Calculated properties

We ran r²SCAN+U on ZnEuAsF (P4/nmm, tetragonal) and found that its average europium spin moment with its induced spin polarisation included is 6.99 μB. When CrSbO4 (chromium antimonate) (I-4m2, tetragonal) is calculated with r²SCAN+U, the average chromium spin moment with its induced spin polarisation included is 3 μB. We ran DFT-r2SCAN on In3PtIrTi3 (P-6, hexagonal) and found that its average titanium spin moment with its induced spin polarisation included is 0.40 μB. When Cr2NiIr (P4/mmm) is calculated with DFT-r2SCAN, the average chromium spin moment with its induced spin polarisation included is 2.3 μB. When FeNa4I6F (F-43m, cubic) is calculated with r²SCAN+U+rVV10, the average iron spin moment with its induced spin polarisation included is 5 μB. We ran r²SCAN+U+rVV10 on Mn3GeBr8 (R-3m) and found that its average manganese spin moment with its induced spin polarisation included is 5 μB. When RuGaCa2O6 (P21/c, monoclinic) is calculated with DFT-r2SCAN, the average ruthenium spin moment with its induced spin polarisation included is 3 μB. We ran r²SCAN+U+rVV10 on VTl3Na3Br8 (R-3m, rhombohedral) and found that its average vanadium spin moment with its induced spin polarisation included is 3 μB. We ran r²SCAN+U on TiGeMoO6 (P-31c, trigonal) and found that its average molybdenum spin moment with its induced spin polarisation included is 2 μB. When MnLa4OS6 (P63mc, hexagonal) is calculated with DFT-r2SCAN, the average manganese spin moment with its induced spin polarisation included is 5 μB. We ran DFT-r2SCAN on Ag3AuIn3O8 (P-1) and found that its average gold spin moment with its induced spin polarisation included is 1 μB. When MoVFeO7 (P-1, triclinic) is calculated with r²SCAN+U, the average iron spin moment with its induced spin polarisation included is 5 μB. We ran r²SCAN+U on VZnTlF6 (Imma, orthorhombic) and found that its average vanadium spin moment with its induced spin polarisation included is 2 μB. When FeMoSbO6 (P42nm) is calculated with r²SCAN+U, the average iron spin moment with its induced spin polarisation included is 4 μB and the average molybdenum spin moment with its induced spin polarisation included is 1 μB. We ran DFT-r2SCAN on Fe2VS3 (P21/m) and found that its average vanadium spin moment with its induced spin polarisation included is 1.82 μB. We ran DFT-r2SCAN on MnCr (Pm-3m, cubic) and found that its average chromium spin moment with its induced spin polarisation included is 3.04 μB and its average manganese spin moment with its induced spin polarisation included is 3.76 μB. When Ra3Os2O9 (R-3m) is calculated with DFT-r2SCAN (remark: With all its spins parallel, the crystal lies 101 meV per spin above this order in r2SCAN, which is far more than in the model. So its spins don't follow the model, and none of these values can be relied on), the average osmium spin moment with its induced spin polarisation included is 1.55 μB. We ran r²SCAN+U on CuNa2Si4O10 (P-1, triclinic) and found that its average copper spin moment with its induced spin polarisation included is 1 μB. We ran DFT-r2SCAN on FeMnBi2O6 (P1, triclinic) and found that its average manganese spin moment with its induced spin polarisation included is 3.88 μB and its average iron spin moment with its induced spin polarisation included is 4.76 μB. We ran r²SCAN+U on Li6CuCl8 (I4/mmm) and found that its average copper spin moment with its induced spin polarisation included is 1 μB. We ran DFT-r2SCAN on Fe2TiP2 (P-3m1, trigonal) (remark: With all its spins parallel, the crystal lies 35 meV per spin above this order in r2SCAN, which is far more than in the model. So its spins don't follow the model, and none of these values can be relied on) and found that its average iron spin moment with its induced spin polarisation included is 2.14 μB. We ran DFT-r2SCAN on GaFeY (C2/m, monoclinic) and found that its average iron spin moment with its induced spin polarisation included is 1.79 μB. We ran r²SCAN+U on Ag4EuSb2 (R-3m, rhombohedral) and found that its average europium spin moment with its induced spin polarisation included is 7.04 μB. When EuH2 (Pnma) is calculated with r²SCAN+U, the average europium spin moment with its induced spin polarisation included is 6.99 μB.